Crystal & Space group & System & Method & Remark & Result \\
\hline
tetragonal VTe$_{4}$ & P4/nbm & nanosheet, 1L & DFT (r2SCAN) & - & work function 5.1 eV \\
orthorhombic NiGaAlO$_{4}$ & Imma & - & DFT (PBEsol) & not the ground state & largest spin moment on one atom 1.550 μB \\
cubic Fe$_{11}$Si$_{5}$ & Pm$\bar{3}$m & substitutional As on the Fe site (next to 8 Fe), 1 out of 22 & DFT (PBEsol) & - & lattice constant a 5.514 Å; mean distance from the doped site to its 8 nearest neighbours 2.359 Å; change in volume per atom 0.660 % \\
TaMnRuGa & F-43m & (110) surface, 4.3 Å film & PBEsol+DMFT & - & largest lasting moment of a d shell in the paramagnet 2.494 μB; largest instantaneous moment of a d shell 2.943 μB \\
Sr3ZnNb2O9 & P-3m1 & - & hybrid DFT (HSE06) & - & formation energy -2.9 eV per atom \\
tetragonal Sr$_{2}$Pd & I4/mcm & (100) facet, 14.9 Å thick film & DFT (r2SCAN) & - & theoretical band gap 0.0 eV \\
tetragonal Hf$_{3}$TaRh$_{2}$ & P4/mmm & - & optB88-vdW & doubtful: it includes the strain energy of another functional's geometry & formation energy -0.6 eV per atom \\
rhombohedral Mg$_{4}$PdAu$_{2}$ & R$\bar{3}$m & - & DFT (r2SCAN) & - & density of states within about 0.2 eV of the Fermi level 0.304 states/eV per atom \\
trigonal PdAuIn$_{2}$ & P$\bar{3}$m1 & (10$\bar{1}$0) facet, 14.5 Å thick film & BEEF-vdW & - & work function 4.1 eV \\
scheelite-type LuVO4 & I41/a & (101) surface, 13.5 Å film & DFT (r2SCAN) & - & electron affinity 3.2 eV \\
triclinic K$_{3}$Ag$_{3}$Os$_{3}$I$_{2}$Cl$_{16}$ & P1 & distant pair & DFT (PBEsol) & - & lattice constant a 9.288 Å; lattice constant b 9.308 Å; lattice constant c 9.807 Å; shortest distance between the two I atoms 4.527 Å \\
Ag2CuAsO4 & P1 & Cl substituting for O (site 3 of 4), 1 in 16 & AM05 & doubtful: it includes the strain energy of another functional's geometry & substitution energy 0.9 eV \\
Mg8Au3Sn2 & Cmmm & (110) surface, 7.6 Å film & hybrid DFT (HSE06) & doubtful: it includes the strain energy of another functional's geometry & surface energy 0.6 J/m² \\
Ti2TaFe & P4/mmm & (110) surface, 10.5 Å film & DFT (r2SCAN) & - & mean distance to the nearest neighbour 2.549 Å; distance between the film's outermost nuclei 8.440 Å; shortest distance between two atoms 2.378 Å \\
rhombohedral Cd$_{4}$HgSe$_{2}$Te$_{3}$ & R3m & (010) facet, 6.7 Å thick film & HSEsol & - & theoretical smallest direct gap 1.981 eV \\
triclinic SrV$_{4}$O$_{10}$ & P$\bar{1}$ & - & DFT (r2SCAN) & - & formation energy -2.8 eV per atom \\
monoclinic InSbTe$_{2}$S & Cm & - & r²SCAN+D3(BJ) & doubtful: the gap is so narrow that the bands may be inverted & electron effective mass 0.27 electron masses \\
rhombohedral Ba$_{4}$HfSn$_{2}$RuO$_{12}$ & R$\bar{3}$m & - & DFT (r2SCAN) & - & theoretical band gap 0.8 eV \\
orthorhombic Ag$_{3}$BrI$_{2}$ & Imm2 & (010) facet, 6.7 Å thick film & DFT (r2SCAN) & - & theoretical band gap 2.4 eV \\
orthorhombic ordered AlP$_{0.5}$Sb$_{0.5}$ & Pmc2$_{1}$ & (110) facet, 10.6 Å thick film & hybrid DFT (HSE06) & - & electron affinity 3.7 eV \\
trigonal InSbSSe$_{2}$ & P3m1 & nanosheet, 3 layers thick & r²SCAN+D3(BJ) & - & mean distance to the nearest neighbour 2.730 Å; height between the outermost atoms 25.23 Å; mean spacing of the layers 9.431 Å \\
tetragonal Ca$_{2}$Sc$_{2}$Sb$_{2}$P & I4/mmm & neutral P-on-Sb antisite, calculated in a cell of 35 atoms & r²SCAN+D3(BJ) & - & density of states within about 0.4 eV of the Fermi level 0.562 states/eV per atom \\
tetragonal Pd$_{3}$Au$_{4}$Bi & I4/mmm & neutral Bi vacancy, 32-atom cell, μ$_{i}$ = μ$_{i}$(pure element) & rev-vdW-DF2 & doubtful: it includes the strain energy of another functional's geometry & formation energy 1.0 eV \\
monoclinic Tl$_{2}$PdHgCl$_{6}$ & C2/m & (100) facet, 10.3 Å thick film & HLE17 & - & electron affinity 5.8 eV \\